Mn3Zr2Si (P63/mmc, no. 194), no spin by r²SCAN → formation energy -0.22 eV per atom
Mn3As (Cmcm, no. 63) by r2SCAN+rVV10 → average volume per atom 14.5 Å^3/atom
PdCo4(112) slab (C2/c, no. 15) by r2SCAN+rVV10 → electron work function 4.81 eV
MoSi2O7 (I212121, no. 24) by r2SCAN+rVV10 → density 3.19 g/cm^3, decomposition energy (negative if stable) 71 meV atom⁻¹, crystal binding energy relative to isolated atoms 6.16 eV per atom
YMn2SnSi (I4mm), (103) surface by r²SCAN → surface energy 1.03 J/m^2
In4Fe3MnO12 (P21/m, no. 11) by r2SCAN+U+rVV10 → maximum local moment m_max 3.86 Bohr magnetons, saturation magnetization 0.00 T, energy gain of the FM state over the most stable alternative spin configuration -187 meV per magnetic atom
Mn2ReGeC (P4/mmm, no. 123) by r²SCAN → average volume per atom 12.8 Å^3/atom
MnW2B4 (Immm, no. 71) by r²SCAN → bulk modulus K 280 GPa
MgCuGe3N5 (P21, no. 4) by r²SCAN → density 5.47 g/cm^3, decomposition energy (negative if stable) 75 meV atom⁻¹, crystal binding energy relative to isolated atoms 4.41 eV per atom
Ru2Fe2Li2O9 (P-3c1, no. 165) by r²SCAN → average volume per atom 9.9 Å^3/atom
Cr5Co11Ga8 (P-42m) by r²SCAN → elastic shear modulus 91 GPa, E-modulus 230 GPa
YSbO4 (P2/c, no. 13) by diffusion Monte Carlo on cohesion (with LDA's fixed nodes) → cohesive energy E_coh from diffusion quantum Monte Carlo 5.77 eV per atom